Calculated properties

According to r²SCAN, the point defect Bi_i[0] in BiSnCuCo (P3m1, no. 156) (36-atom cell) has a density of states within about 0.4 eV of the Fermi energy of 0.557 states/eV per atom. At the GGA-PBEsol level, the point defect Mn_Mg in Zn2Au4LaMg (R-3m, no. 166) (1 in 4) shows a density of states within about 0.4 eV of the Fermi energy of 0.442 states/eV per atom, a spin polarization near EF of -5.38 %, a net spin magnetisation per cell of 3.876 μ_B and a maximum spin magnetic moment on a single atom of 3.865 μ_B. According to r²SCAN, the point defect N_C[0] in Zr3HfCN3 (Pm-3m, no. 221) (32-atom cell) has a density of states within about 0.4 eV of the Fermi energy of 0.300 states/eV per atom. At the HSE level, Ga2VO4 (Imma, no. 74) shows a density of states within about 0.4 eV of the Fermi energy of 0.066 states/eV per atom and a maximum spin magnetic moment on a single atom of 2.315 μ_B. According to optB88-vdW, the point defect Pb_Al (site 3 of 3) in Al5Ni4Ru (P4/mmm, no. 123) (1 in 20) has a density of states within about 0.4 eV of the Fermi energy of 0.442 states/eV per atom. At the r²SCAN level, O substituting for N in V3Ga2N (P4132) (1 in 4) shows a density of states within about 0.4 eV of the Fermi energy of 0.637 states/eV per atom. At the AM05 level, AlNb2C MAX phase shows a density of states within about 0.4 eV of the Fermi energy of 0.375 states/eV per atom. According to HSEsol, a neutral Zn vacancy in Sr3Pt4Zn4 (I-42m) (33-atom cell) has a density of states within about 0.4 eV of the Fermi energy of 0.311 states/eV per atom.